## bixbyite In2O3 [Ia-3], Zn on In's site next to interstitial H, charge 0, C1 symmetry, local vibrational mode: the highest of 3, mainly a stretch of O-H
r2SCAN results
remark: rough, as the stretch pulls hard on its neighbours
isotope shift of the harmonic wavenumber (D in place of the defect's H): -770.6 cm-1
harmonic H/D wavenumber ratio (D in place of the defect's H): 1.367
isotope shift of the harmonic wavenumber (¹⁸O in place of ¹⁶O at an O 1.01 Å from the defect's H): -10.7 cm-1

## tetragonal MoSi2(112) slab with one atom of its terminating Si plane replaced by P
rev-vdW-DF2 results
height of P above the clean surface's top atoms: 0.17 Å
displacement of P from the lattice site: 0.63 Å
distance from P to the nearest Si: 2.34 Å
distance from P to the nearest Mo: 2.61 Å
Bader charge of P: -0.59 e
largest displacement of a host atom: 0.46 Å